Computed values

Q: What does r2SCAN+rVV10 give for hexagonal BaMo₆Te₃S₃ (P-6, hexagonal)?
A: The shortest Mo–S bond length is 2.46 Å, the shortest Mo–Te bond length is 2.86 Å and the shortest Ba–S bond length is 3.18 Å.

Task: estimate the r2SCAN+rVV10 result for C4H9Cl3Sn (P21/m).
Answer: shortest C–H bond length 1.09 Å, nearest-neighbour spacing d(C–C) 1.52 Å, shortest Sn–C bond length 2.22 Å and shortest Sn–Cl bond length 2.35 Å

Q: What does r2SCAN+rVV10 give for monoclinic Rb₂Tl₂CdBr₆ (C2/m, monoclinic)?
A: The shortest Cd–Br bond length is 2.80 Å, the shortest Tl–Br bond length is 3.22 Å and the shortest Rb–Br bond length is 3.36 Å.

Q: What does r2SCAN+rVV10 give for monoclinic Y₄NiTeSe₂ (P2/m, monoclinic)?
A: The shortest Y–Ni bond length is 2.76 Å, the shortest Y–Se bond length is 2.84 Å and the shortest Y–Te bond length is 3.00 Å.

Task: estimate the r2SCAN+rVV10 result for Cs2TlSb (Imm2).
Answer: shortest Tl–Sb bond length 2.98 Å and nearest-neighbour spacing d(Cs–Cs) 3.87 Å

Task: estimate the DFT-r2SCAN result for FeNi2Ir (I-4m2).
Answer: shortest Fe–Ir bond length 2.55 Å, shortest Fe–Ni bond length 2.55 Å and nearest-neighbour spacing d(Ni–Ni) 2.55 Å

Q: What does r2SCAN+rVV10 give for monoclinic SmYNBr₃ (C2/m, monoclinic)?
A: The shortest Y–N bond length is 2.23 Å, the shortest Sm–N bond length is 2.36 Å, the shortest Y–Br bond length is 2.90 Å and the shortest Sm–Br bond length is 2.98 Å.

Q: What does DFT-r2SCAN give for FeV2Se4 (Cm)?
A: The shortest Fe–Se bond length is 2.44 Å and the shortest V–Se bond length is 2.48 Å.

Q: What does DFT-r2SCAN give for orthorhombic La₃Co₂In₇ (Cmmm, orthorhombic)?
A: The shortest Co–In bond length is 2.55 Å and the shortest La–In bond length is 3.28 Å.

Q: What does DFT-r2SCAN give for tetragonal AgZnGa (I4mm, tetragonal)?
A: The shortest Zn–Ga bond length is 2.68 Å and the shortest Ag–Ga bond length is 2.69 Å.

Q: What does DFT-r2SCAN give for tetragonal NdPd₂As₂ (I4/mmm, tetragonal)?
A: The nearest-neighbour spacing d(As–As) is 2.49 Å, the shortest Pd–As bond length is 2.54 Å and the shortest Nd–As bond length is 3.27 Å.

Task: estimate the DFT-r2SCAN result for orthorhombic Gd₃NbO₇ (Cmcm, orthorhombic).
Answer: shortest Nb–O bond length 1.97 Å and shortest Gd–O bond length 2.23 Å

Task: estimate the DFT-r2SCAN result for monoclinic Na₈P₂S (C2/m, monoclinic).
Answer: shortest Na–S bond length 2.74 Å and shortest Na–P bond length 2.86 Å

Task: estimate the DFT-r2SCAN result for tetragonal CaLa₂Cu₂O₇ (I4/mmm, tetragonal).
Answer: shortest Cu–O bond length 1.89 Å, shortest La–O bond length 2.42 Å and shortest Ca–O bond length 2.70 Å

Task: estimate the DFT-r2SCAN result for HfTi2Ni3PdAs4 (Pm).
Answer: shortest Ni–As bond length 2.32 Å, shortest Pd–As bond length 2.44 Å, shortest Ti–As bond length 2.54 Å and shortest Hf–As bond length 2.68 Å

Q: What does r2SCAN+rVV10 give for Cs3NpPu3Te8 (R-3m)?
A: The shortest Np–Te bond length is 3.08 Å, the shortest Pu–Te bond length is 3.14 Å and the shortest Cs–Te bond length is 3.80 Å.

Q: What does DFT-r2SCAN give for rhombohedral GdSc₃(BO₃)₄ (R32, rhombohedral)?
A: The shortest B–O bond length is 1.37 Å, the shortest Sc–O bond length is 2.08 Å and the shortest Gd–O bond length is 2.40 Å.

Q: What does r2SCAN+rVV10 give for Ba13Sn8Si6P22 (I-42m)?
A: The shortest Si–P bond length is 2.23 Å, the shortest Sn–P bond length is 2.62 Å and the shortest Ba–P bond length is 3.14 Å.

Q: What does DFT-r2SCAN give for MnTiVSe2S2 (Cm)?
A: The shortest Ti–S bond length is 2.33 Å, the shortest V–S bond length is 2.42 Å, the shortest Mn–S bond length is 2.50 Å, the shortest Mn–Se bond length is 2.61 Å and the shortest V–Se bond length is 2.63 Å.

Q: What does r2SCAN+rVV10 give for triclinic C₁₆H₂₄B₂P₂ (P-1, triclinic)?
A: The shortest C–H bond length is 1.08 Å, the shortest H–B bond length is 1.21 Å, the nearest-neighbour spacing d(C–C) is 1.39 Å and the shortest C–P bond length is 1.80 Å.

Task: estimate the r2SCAN+rVV10 result for tetragonal Pb₃SnSe₄ (P4/mmm, tetragonal).
Answer: shortest Sn–Se bond length 3.01 Å and shortest Pb–Se bond length 3.04 Å

Task: estimate the DFT-r2SCAN result for monoclinic Cu₃Se₂Br (Cc, monoclinic).
Answer: shortest Cu–Se bond length 2.32 Å and shortest Cu–Br bond length 2.49 Å

Task: estimate the DFT-r2SCAN result for rhombohedral GaCr₃TiSe₈ (R3m, rhombohedral).
Answer: shortest Ga–Se bond length 2.42 Å, shortest Ti–Se bond length 2.42 Å and shortest Cr–Se bond length 2.48 Å

Task: estimate the r2SCAN+rVV10 result for Cs2SrCdSb2 (Pmc21).
Answer: shortest Cd–Sb bond length 2.97 Å, shortest Sr–Sb bond length 3.36 Å and shortest Cs–Sb bond length 3.57 Å